MACE-MPA-0+D3(BJ) (machine-learned potential) predicts that cubic BiAlO₃ has an enthalpy of formation of -2.28 eV/atom.

rev-vdW-DF2 predicts that C49 HfSi₂ (space group #63) has an enthalpy of formation of -0.57 eV/atom.

DFT-PBEsol predicts that monoclinic WMo₂Pt₆ (space group #12) has an enthalpy of formation of -0.40 eV/atom.

DFT-PBEsol predicts that spinel FeCr₂O₄ has an enthalpy of formation of -1.70 eV/atom. In the lab, it shows a formation enthalpy of -1460 kJ/mol (chromite, 298.15 K).

rev-vdW-DF2 gives trigonal Mo₂SSe₂Te (space group #156) (P3m1 chemical order, 4% hetero-pairs) an enthalpy of formation of -0.62 eV/atom.

DFT (LDA) predicts that monoclinic CoNi₃GeSi₃ (space group #6) has an enthalpy of formation of -0.57 eV/atom.

DFT-PBE gives ZnCdAsCl (space group P-6m2) (remark: doubtful: it includes the strain energy of another functional's geometry) an enthalpy of formation of -0.27 eV/atom.

DFT (LDA) gives HfTa3Si4 (space group Pm) an enthalpy of formation of -0.58 eV/atom.